monoclinic Fe4CoNi in P2/m, No. 10 by PBEsol+SOC → net spin moment 2.13 Bohr magnetons per atom
CdNiC2O6 in R-3, +2% biaxial strain in the (0001) plane by vdW-DF-cx → net spin moment 0.20 Bohr magnetons per atom
cubic Cs2SrFeO6 in Fm-3m, No. 225 by r²SCAN (remark: not the ground state; doubtful) → net spin moment 0.00 Bohr magnetons per atom
tetragonal MnCu in P4/mmm, No. 123 by rMS-RPBEl → net spin moment 0.00 Bohr magnetons per atom